Simulation summary

## CdHgZn6Te7Se (Cm)
HSE06 results
remark: doubtful: it includes the strain energy of another functional's geometry
energy of mixing from CdHgZn6Te8 and CdHgZn6Se8 in the Cm structure: 9.328 meV/atom